Sr2CaP4 (Cc), neutral Ca vacancy, 28-atom cell, from the pure elements; DFT-r2SCAN; formation energy 4.45 eV
MnAl (manganese aluminum) (Pm-3m); optB88-vdW; density of states N(E) averaged over approximately EF ± 0.4 eV 1.156 states/eV per atom; spin polarization near EF -59.69 %; maximum spin magnetic moment on a single atom 1.965 Bohr magnetons [expt.: MnAl (τ, P4/mmm): ordered moment = 1.94 μB (for Mn)]
Ni2SbSc (P63/mmc), (11-20) slab, 10.5 Å slab; DFT-HSE06; calculated VBM–CBM gap 0.00 eV
AgSe2Y (P212121); HSE03; calculated min. direct gap 1.925 eV
Pb6Se5 (C2/m), (010) slab, 19.0 Å slab; DFT-r2SCAN; vacuum work function 4.16 eV
SnGeSeTe (P3m1); DFT-HSE06; calculated largest spacing between adjacent energy levels near the Fermi level 0.550 eV; calculated E_gap (HOMO-LUMO) 0.550 eV
MgCuS2 (P3m1), (11-20) surface, 3.8 Å film; DFT (LDA); density of states N(E) averaged over approximately EF ± 0.2 eV 0.767 states/eV per atom
Ge5Si7 (P-4m2), Al substituting for Si (site 1 of 4), 1 in 28; PET-OMat-S (machine-learned potential); ΔE_sub 0.29 eV
Sc2YZn (P4/mmm), v_Zn[0], 32-site supercell; DFT-r2SCAN; density of states N(E) averaged over approximately EF ± 0.4 eV 1.242 states/eV per atom
Cs5CuAs2 (R-3m); DFT-PBEsol; compression modulus 17 GPa
In4Sn5 (C2/m); r²SCAN+SOC (remark: doubtful: it includes the strain energy of another functional's geometry); formation energy 0.12 eV/atom
V3W5 (P4/mmm), neutral V vacancy (site 1 of 2), 32-atom cell; DFT-HSE06; density of states N(E) averaged over approximately EF ± 0.4 eV 0.554 states/eV per atom
inverse spinel copper(II) gallate (Imma), Si_Ga (4-fold site), substitution level 1/8; PBEsol+SOC; total magnetization of the cell 2.996 Bohr magnetons; maximum spin magnetic moment on a single atom 0.527 Bohr magnetons; maximum on-site orbital magnetic moment (absolute value) 0.102 Bohr magnetons
GeMnSc (P4/nmm); DFT-PBEsol; a-axis lattice constant 3.786 angstrom; length of lattice vector c 6.719 angstrom
cubic barium zirconium oxide, Ca_Ba, substitution level 1/7; HSE06@PBE; calculated largest spacing between adjacent energy levels near the Fermi level 5.086 eV; calculated E_gap (HOMO-LUMO) 5.086 eV [expt.: undoped BaZrO3 (cubic perovskite, Pm-3m): band gap = 5.3 eV]
Ga3In2NiY3 (P31m), Al_Ga, substitution level 1/9; DFT-PBEsol; density of states N(E) averaged over approximately EF ± 0.4 eV 0.402 states/eV per atom
CGeSi (I-4m2); DFT-PBEsol; V/N 13.8 Å³/atom
Mo2Se2Te4V (P3m1), Se_Te[0] (site 1 of 4), 36-site supercell; SCAN0; total magnetization of the cell 4 Bohr magnetons; maximum spin magnetic moment on a single atom 1.403 Bohr magnetons
IrRh2Al3 (P4/mmm), (110) surface, 8.4 Å film; OFR2; density of states N(E) averaged over approximately EF ± 0.2 eV 0.427 states/eV per atom
Nb7Ru (I4/mmm); PET-OMat-S (machine-learned potential); Hill shear modulus 38.88 GPa; Young's modulus (Voigt–Reuss–Hill average) 109.2 GPa; stiffness matrix element C11 237.2 GPa; stiffness matrix element C12 189.3 GPa; stiffness matrix element C13 141.7 GPa; stiffness matrix element C33 279.9 GPa
NO2TiY (I212121), v_Ti[0], 40-site supercell; DFT-r2SCAN; calculated largest spacing between adjacent energy levels near the Fermi level 0.901 eV; calculated E_gap (HOMO-LUMO) 0.677 eV
In4Al3P6Sb (P1), Se substituting for P (site 1 of 6), 1 in 12; DFT-PBEsol (remark: doubtful); ΔE_sub 0.41 eV
Ga2Ge2O7 (C2/c); HSE06+BSE; BSE refractive index at 589 nm 1.885
BaSTe (P21/m); r²SCAN+D3(BJ) (remark: doubtful: the cells may differ in a second way, such as a distortion that only some of them made, so their differences needn't come from the stated change); length of lattice vector c 10.48 angstrom